tetragonal CrCs2I4 (I4/mmm, tetragonal) by r2SCAN+U+rVV10 => calculated Eg (with SOC) 0.00 eV
orthorhombic F11Np2U (Ibam, orthorhombic) by r2SCAN+U => calculated Eg (with SOC) 0.00 eV
cubic BiMgRh2 (Fm-3m, cubic) by r2SCAN => calculated Eg (with SOC) 0.00 eV
hexagonal NbSn6V6 (P6/mmm, hexagonal) by r2SCAN => calculated Eg (with SOC) 0.00 eV
hexagonal NbSe2Sn (P6_3/mmc, hexagonal) by HSE06 => calculated Eg (with SOC) 0.00 eV
LaMg2PtGe (I4mm) by r2SCAN => calculated Eg (with SOC) 0.00 eV
tetragonal Rh2Sn2Sr (I4/mmm, tetragonal) by r2SCAN => calculated Eg (with SOC) 0.00 eV
cubic AuBa (Pm-3m, cubic) by r2SCAN => calculated Eg (with SOC) 0.00 eV
BaPt6Sb4 (I-42m) by r2SCAN => calculated Eg (with SOC) 0.00 eV
orthorhombic AsCoSb (Pmn2_1, orthorhombic) by HSE06 => calculated Eg (with SOC) 0.00 eV
monoclinic Sb2Se3TeY6 (C2/m, monoclinic) by HSE06 => calculated Eg (with SOC) 0.00 eV
rhombohedral DyLi4Sm3Te8 (R-3m, rhombohedral) by HSE06 (remark: 4f levels left out) => calculated Eg (with SOC) 1.13 eV
tetragonal BaO4Pt2 (I4_1/a, tetragonal) by HSE06 => calculated Eg (with SOC) 0.00 eV
orthorhombic CaIrSnZn (Cmc2_1, orthorhombic) by r2SCAN => calculated Eg (with SOC) 0.00 eV
monoclinic La5Sb2 (C2/c, monoclinic) by r2SCAN+rVV10 => calculated Eg (with SOC) 0.00 eV
tetragonal FePt3Si4Zr2 (P-4m2, tetragonal) by r2SCAN => calculated Eg (with SOC) 0.00 eV
tetragonal As2Bi2Pd7Sn (I4/mmm, tetragonal) by r2SCAN => calculated Eg (with SOC) 0.00 eV
SrMgPtGe2 (I-4m2) by r2SCAN => calculated Eg (with SOC) 0.00 eV
tetragonal AlPt2SiSr (I-4m2, tetragonal) by r2SCAN => calculated Eg (with SOC) 0.00 eV
orthorhombic AgAl2AuSr (Imm2, orthorhombic) by r2SCAN => calculated Eg (with SOC) 0.00 eV
orthorhombic Mo12PtSi3 (Pmmm, orthorhombic) by r2SCAN => calculated Eg (with SOC) 0.00 eV
monoclinic Ca8IrPd2 (Cm, monoclinic) by r2SCAN => calculated Eg (with SOC) 0.00 eV
La6Si2SbTe3 (C2/m) by r2SCAN+rVV10 => calculated Eg (with SOC) 0.00 eV
tetragonal O24SrW8 (I-42m, tetragonal) by HSE06 => calculated Eg (with SOC) 0.00 eV